Computed values

ZnAlPSe (space group R3m); PET-OMAD-S (machine-learned potential); frequency of the lowest Γ-point optical mode (negative values denote imaginary frequencies): 76.62 cm^-1
Pd2Ga3 (space group P-3m1); HSE06 hybrid DFT; frequency of the lowest Γ-point optical mode (negative values denote imaginary frequencies): 96.92 cm^-1
hexagonal intermetallic Mg₂CoSn (space group P6₃/mmc); r2SCAN meta-GGA; frequency of the lowest Γ-point optical mode (negative values denote imaginary frequencies): 83.59 cm^-1
cubic Rb₂AgInF₆ (rubidium silver indium fluoride) (space group Fm3̄m); DFT (PBEsol); frequency of the lowest Γ-point optical mode (negative values denote imaginary frequencies): -67.87 cm^-1
monoclinic SrBi₂O₄ (strontium bismuth oxide) (space group C2/m), (100) in-plane biaxial strain of -0.75%; rVV10; frequency of the lowest Γ-point optical mode (negative values denote imaginary frequencies): 37.27 cm^-1
rhombohedral CdZn₄Se₄Te (space group R3m); Stillinger-Weber (force field); frequency of the lowest Γ-point optical mode (negative values denote imaginary frequencies): 36.94 cm^-1
monoclinic Ga₂PbTe₄ (gallium lead telluride) (space group C2/m); DFT (PBEsol); frequency of the lowest Γ-point optical mode (negative values denote imaginary frequencies): 25.09 cm^-1
cubic intermetallic Mg₇Sn (space group Fm3̄m); SOGGA; frequency of the lowest Γ-point optical mode (negative values denote imaginary frequencies): 93.74 cm^-1
rock-salt YN (space group Fm-3m), +1.5% biaxial strain in the (001) plane, other dimensions held; vdW-DF; frequency of the lowest Γ-point optical mode (negative values denote imaginary frequencies): 149.1 cm^-1
orthorhombic intermetallic Cr₂Ni (space group Fmmm); DFT (PBEsol); frequency of the lowest Γ-point optical mode (negative values denote imaginary frequencies): 90.33 cm^-1
tetragonal ZnCu₂Cl₄ (zinc copper chloride) (space group I4̄2m), pressure: 16 GPa; DFT (PBEsol); frequency of the lowest Γ-point optical mode (negative values denote imaginary frequencies): 20.02 cm^-1; average high-frequency dielectric constant: 4.955; direction-averaged n(0): 2.226; birefringence n∥ − n⊥ relative to the optic axis: -0.012
CoSn2 (space group I4/mcm), +1.5% uniaxial strain along [110]; DFT (PBEsol); frequency of the lowest Γ-point optical mode (negative values denote imaginary frequencies): 103.3 cm^-1
tetragonal intermetallic Rh₆CuNiAl₄ (space group I4/mmm); PET-OMat-S (machine-learned potential); frequency of the lowest Γ-point optical mode (negative values denote imaginary frequencies): 80.28 cm^-1
tetragonal ordered Pt₂Ge₀.₅Si₀.₅ (space group P4/mmm); MACE-MPA-0 (machine-learned potential); frequency of the lowest Γ-point optical mode (negative values denote imaginary frequencies): 71.69 cm^-1
NaNbOCl4 (space group C2); BEEF-vdW; frequency of the lowest Γ-point optical mode (negative values denote imaginary frequencies): 51.40 cm^-1
orthorhombic In₃Al₂P₂As₃ (space group Imm2), under +4.5% shear between [100] and [001]; DFT (PBEsol); frequency of the lowest Γ-point optical mode (negative values denote imaginary frequencies): 44.13 cm^-1
triclinic SrCu₂SiS₃Se (space group P1); r2SCAN meta-GGA; frequency of the lowest Γ-point optical mode (negative values denote imaginary frequencies): 45.16 cm^-1; average high-frequency dielectric constant: 5.982; direction-averaged n(0): 2.446
cubic intermetallic AuZn₃ (space group Pm3̄m), fixed AuNi₃ cell; HISS; frequency of the lowest Γ-point optical mode (negative values denote imaginary frequencies): 135.0 cm^-1
tetragonal intermetallic BaMg₆Al₂ (space group P4/mmm); PET-MAD-S 1.6 (machine-learned potential); frequency of the lowest Γ-point optical mode (negative values denote imaginary frequencies): 94.25 cm^-1
triclinic Ga₆N₂P₂SbAs (space group P1); r2SCAN meta-GGA; frequency of the lowest Γ-point optical mode (negative values denote imaginary frequencies): 74.96 cm^-1
half-Heusler YNiBi, pressure: 4 GPa; DFT (PBEsol); frequency of the lowest Γ-point optical mode (negative values denote imaginary frequencies): 164.1 cm^-1; κl,avg (300 K): 11.26 W/m-K; directionally averaged lattice thermal conductivity at 300 K without isotope scattering: 11.39 W/m-K
TaVMoCu (space group F-43m); PET-OMat-S (machine-learned potential); frequency of the lowest Γ-point optical mode (negative values denote imaginary frequencies): 141.0 cm^-1
TaAgPtZn (space group I-4m2); PET-OMat-S (machine-learned potential); frequency of the lowest Γ-point optical mode (negative values denote imaginary frequencies): 94.02 cm^-1
rhombohedral sodium lutetium sulfide (space group R3̄m), (0001) in-plane biaxial strain of +3%; DFT (PBEsol); frequency of the lowest Γ-point optical mode (negative values denote imaginary frequencies): 115.0 cm^-1; average high-frequency dielectric constant: 5.412; direction-averaged n(0): 2.326; birefringence n∥ − n⊥ relative to the optic axis: -0.346
Ag8Al (space group I4/mmm), +3% biaxial strain in the (110) plane; EAM (force field); frequency of the lowest Γ-point optical mode (negative values denote imaginary frequencies): 68.90 cm^-1
RbOsF6 (space group R-3m); r2SCAN meta-GGA; frequency of the lowest Γ-point optical mode (negative values denote imaginary frequencies): -43.21 cm^-1
L12 Mn₃Ge (space group Pm3̄m), +2.4% axial strain along [001] at fixed cross-section; CHGNet 0.3.0 (machine-learned potential); frequency of the lowest Γ-point optical mode (negative values denote imaginary frequencies): -76.76 cm^-1
tetragonal intermetallic PdAg₃Zn₄ (space group P4/mmm); HSE06 hybrid DFT; frequency of the lowest Γ-point optical mode (negative values denote imaginary frequencies): 60.93 cm^-1
monoclinic intermetallic MgAg₂Al₂ (space group C2/m), (001) in-plane biaxial strain of +3.6%; EAM (force field) (remark: doubtful: it relaxed to a cell whose proportions differ from the given one's by over 8%); frequency of the lowest Γ-point optical mode (negative values denote imaginary frequencies): 17.80 cm^-1
orthorhombic intermetallic CsNa₂Bi (space group Pmmn), pressure: 3 GPa; PET-OMAD-S (machine-learned potential) (remark: doubtful: the result may have an error that comes from the set-up or the analysis); frequency of the lowest Γ-point optical mode (negative values denote imaginary frequencies): 40.30 cm^-1
CuV2O6 (space group P-1), -0.5% uniaxial strain along [001]; HSE06 hybrid DFT; frequency of the lowest Γ-point optical mode (negative values denote imaginary frequencies): 97.74 cm^-1
B2 potassium hydride, (001) in-plane biaxial strain of +2.4%; HSE06 hybrid DFT; frequency of the lowest Γ-point optical mode (negative values denote imaginary frequencies): 335.2 cm^-1